1. Al5Ni (#164), (11-20)-oriented surface, 5.6 Å thick: r2SCAN meta-GGA DOS within ~0.2 eV of EF 0.426 states/eV per atom
2. Al5CuRh4 (#123), (110)-oriented surface, 8.4 Å thick: DFT (PBEsol) DOS within ~0.2 eV of EF 0.437 states/eV per atom
3. VMo8 (I4/mmm): HSE06 hybrid DFT DOS within ~0.2 eV of EF 0.419 states/eV per atom
4. NbO4V (#12), (001)-oriented surface, 18.7 Å thick: GAM DOS within ~0.2 eV of EF 0.588 states/eV per atom, spin polarisation near the Fermi level 100 %, maximum site-projected spin moment 1.900 μB
5. InLaSc (#129), (001)-oriented surface, 7.8 Å thick: HSE06 hybrid DFT (remark: doubtful) DOS within ~0.2 eV of EF 1.055 states/eV per atom
6. IrPZr (#189), (10-10)-oriented surface, 22.1 Å thick: r2SCAN meta-GGA DOS within ~0.2 eV of EF 0.493 states/eV per atom
7. CoTa5 (#12): HSE12s (remark: doubtful: the cells may be in different spin or electronic states, so their differences needn't come from the stated change) DOS within ~0.2 eV of EF 0.518 states/eV per atom
8. AlCuPtTi (#216), (110)-oriented surface, 4.3 Å thick: HSE06 hybrid DFT DOS within ~0.2 eV of EF 0.527 states/eV per atom
9. In3S2Se2 (#12): r2SCAN+rVV10 DOS within ~0.2 eV of EF 0.176 states/eV per atom
10. C4Hf2NbW (#12): TASK DOS within ~0.2 eV of EF 0.294 states/eV per atom
11. FeNi5 (#65), (010)-oriented surface, 15.6 Å thick: DFT-LDA DOS within ~0.2 eV of EF 0.997 states/eV per atom, maximum site-projected spin moment 2.772 μB
12. SrCoSeO6 (P312): r2SCAN+rVV10 DOS within ~0.2 eV of EF 0.429 states/eV per atom, spin polarisation near the Fermi level -100 %, maximum site-projected spin moment 0.656 μB
13. AlCaGaZn2 (#119), (100)-oriented surface, 10.1 Å thick: EV93 (remark: doubtful) DOS within ~0.2 eV of EF 0.401 states/eV per atom
14. Zr2Nb, (100) film, about 8 Å thick, with Mo for the outermost Nb: r2SCAN meta-GGA DOS within ~0.2 eV of EF 1.091 states/eV per atom
15. Ge2LaPt2Sc (#164), (10-10)-oriented surface, 15.1 Å thick: DFT (PBEsol) DOS within ~0.2 eV of EF 0.543 states/eV per atom
16. InSbSn (#186), (11-20)-oriented surface, 8.5 Å thick: DFT (PBEsol) DOS within ~0.2 eV of EF 0.338 states/eV per atom